First-principles data

monoclinic Cu3Ni2Y2 [C2/m]
functional: r2SCAN
free-carrier plasma frequency: 3.98 eV
RMS Fermi velocity: 4.37 ×10⁵ m/s
λ × ρ0: 14.5 ×10⁻¹⁶ Ω m²
lowest plasma frequency ωp: 2.69 eV
maximum plasma frequency: 4.60 eV
resistivity × MFP along the best axis: 11.1 ×10⁻¹⁶ Ω m²